DFT results

Formula	Symmetry	Case	Functional	Remark	Result
α-quartz SiO2	P3221	C on Si's site next to interstitial Cu, charge 0, spin 1/2, about C2 symmetry, nucleus: Si with 4 O at 1.58 to 1.63 Å, 3.09 Å from the atom with the most spin, mean of 2 alike	HSE	-	∫(ρ↑ − ρ↓) dV over the atom's Voronoi cell 0.003 electrons; spin-up minus spin-down p occupation in the atom's PAW sphere 0.001 electrons; atomic d spin population ρ_d (PAW sphere) 0.002 electrons
monoclinic hafnium oxide	-	interstitial Ti, charge +3, spin 1/2, about C1 symmetry, nucleus: Hf with 7 O at 2.00 to 2.29 Å, 3.17 Å from the atom with the most spin	HSE	-	∫(ρ↑ − ρ↓) dV over the atom's Voronoi cell 0.005 electrons; atomic d spin population ρ_d (PAW sphere) 0.004 electrons
c-silicon	-	defect pair of Sn on a lattice site and interstitial C, charge +1, spin 1/2, about Cs symmetry, nucleus: C with 3 Si at 1.78 to 1.83 Å, part of the defect and with the most spin	HSE	sensitive to the k-mesh	∫(ρ↑ − ρ↓) dV over the atom's Voronoi cell 0.555 electrons; atomic s spin population ρ_s (PAW sphere) 0.017 electrons; spin-up minus spin-down p occupation in the atom's PAW sphere 0.280 electrons
4H-SiC	P63mc	interstitial Co, 4H polytype, charge 0, spin 1/2, about Cs symmetry, nucleus: C with 4 Si at 1.88 to 1.89 Å, 4.76 Å from the atom with the most spin, mean of 2 alike	r²SCAN on HSE06 geometries	this charge is never the stable one	∫(ρ↑ − ρ↓) dV over the atom's Voronoi cell 0.012 electrons